Cu2AuPSe4 in I-42m was studied in DFT-r2SCAN, where its calculated minimum direct band gap equals 0.08 eV and its calculated band gap including spin-orbit coupling equals 0.06 eV.

Within DFT-HSE06, AgCuSe (silver copper selenide) in Cm is found to have a calculated minimum direct band gap of 1.01 eV and a calculated band gap including spin-orbit coupling of 0.95 eV.

Within DFT-HSE06, K3Ce2TmS6 in C2/m (remark: 4f levels left out) is found to have a calculated minimum direct band gap of 3.01 eV.

LiAs (lithium monoarsenide) in P21/c was studied in GW (G0W0@r²SCAN), where its calculated minimum direct band gap equals 1.43 eV, its Z_VBM equals 0.75, its quasiparticle weight at the conduction band minimum equals 0.76, its calculated band gap including spin-orbit coupling equals 1.19 eV and its calculated smallest direct gap including spin–orbit coupling (SOC) equals 1.43 eV.

Within DFT-HSE06, Fr2RaNb2O7 in C2/m is found to have a calculated minimum direct band gap of 4.13 eV, a calculated band gap including spin-orbit coupling of 3.73 eV and a calculated smallest direct gap including spin–orbit coupling (SOC) of 3.95 eV.

PrHf3F15 in R3m was studied in DFT-r2SCAN (remark: 4f levels left out), where its calculated minimum direct band gap equals 7.62 eV, its calculated band gap including spin-orbit coupling equals 7.43 eV and its calculated smallest direct gap including spin–orbit coupling (SOC) equals 7.45 eV.

Within DFT-HSE06, Rb2AuBr2Cl2 in P-1 is found to have a calculated minimum direct band gap of 1.60 eV and a calculated band gap including spin-orbit coupling of 1.55 eV.

Within DFT-HSE06, Cd2P2O7 (cadmium diphosphate) in P-1 is found to have a calculated minimum direct band gap of 5.12 eV and a calculated band gap including spin-orbit coupling of 4.75 eV.